Computed values

4H-silicon carbide (P63mc), boron incorporated on the carbon sublattice complexed with beryllium incorporated on the silicon sublattice (B_C–Be_Si), 4H polytype, charge -1, on the C site with 4 Si at 1.89 Å and the Si site with 4 C at 1.89 to 1.90 Å, atom: Be with 3 C at 1.80 Å, part of the defect by r²SCAN ΔSCF (remark: such values missed their lab check, which had only other elements) -> Be 1s XPS chemical shift vs. Be on the Si site (q = -2) 1.06 eV